Calculated properties

| crystal | symmetry | case | functional | compression modulus [GPa] | experiment |
|---|---|---|---|---|---|
| Ru | Fm-3m | - | DFT (PBEsol) | 344 | Ru (hexagonal, P63/mmc): bulk modulus 321 GPa |
| trigonal InGaPSb | P3m1 | with the lattice vectors of InGaAsSb | PET-OMAD-S (machine-learned potential) | 42 | - |
| cubic TiSiO4 | F-43m | - | PBEsol+U | 116 | - |
| rhombohedral Sc2InGaO6 | R-3 | R-3 site ordering, fraction of unlike pairs = 100% | MACE-MPA-0 (machine-learned potential) | 169 | - |
| monoclinic SnMoSe4 | P2/m | - | DFT (LDA) | 50 | - |
| rhombohedral SnSc2Te4 | R-3m | with the lattice vectors of GeSc2Te4 | rVV10 | 45 | - |
| 1T-HfSe2 | P-3m1 | - | PBE+D3(BJ) | 37 | - |
| Be | Im-3m | - | DFT (PBEsol) | 126 | Be (P63/mmc): bulk modulus 115 GPa (polycrystal, grade I-701-H) |